First-principles data

[PET-MAD-S 1.6+D3(BJ) (machine-learned potential)] β-HgS (F-43m): E_f = -0.27 eV per atom [lab value: formation enthalpy -53.6 kJ/mol, or -0.278 eV/atom (metacinnabar, 298 K)]
[SCAN] ordered Sc0.6Al0.4N (R-3m), +3% biaxial strain in the (0001) plane, other dimensions held: calculated bandgap energy = 0.90 eV
[DFT-PBEsol] ordered PbZnS1.5Se0.5 (P3m1) (remark: without LO-TO splitting): highest Γ-point phonon frequency = 308 cm⁻¹
[DFT-HSE06] Mg3VO4 (P2/c), -3.6% biaxial strain in the (100) plane, other dimensions held (remark: doubtful: two programs disagree under PBEsol): energy difference ΔE with respect to the unstrained lattice = 34.97 meV atom⁻¹